Simulation summary

Compound; System; Method; Remark; Result
corundum (aluminum oxide); vacancy–Ge complex (V_O–Ge_Al), charge +1, atom: Al with 5 O at 1.83 to 1.93 Å, 2.0 Å from the defect; PBEsol ΔSCF on r2SCAN geometries; such values missed their lab check, which had only other elements; ΔE_B(Al 2p) relative to the perfect crystal 0.49 eV
the gas-phase ion-pair formation e⁻ + SnF4(PMe3) → SnF4⁻ + PMe3⁺ + e⁻; -; r2SCAN-D4//ωB97X-D3(BJ); not checked against measurements; thermochemical reaction threshold ΔE(0 K) 6.49 eV